Simulation summary

ωB97M-V//ωB97X-D3(BJ) gives the gas-phase ligand exchange MoBr4 + SiH2Cl2 → MoBr3Cl + SiH2BrCl (remark: not checked against measurements) a ΔH_rxn at 298 K of 11.6 kJ mol⁻¹, a ΔG_r at 1 bar and 100 °C of 3.6 kJ mol⁻¹, a ΔG_r at 1 bar and 200 °C of 1.2 kJ mol⁻¹, a ΔG_r at 1 bar and 300 °C of -1.1 kJ mol⁻¹ and a ΔG_r at 1 bar and 400 °C of -3.5 kJ mol⁻¹.
CCSD(T)//PBE0-D3(BJ) gives the gas-phase reaction CH2CCH2 → CH2CCH + H an enthalpy of reaction at 298 K of 379.2 kJ mol⁻¹.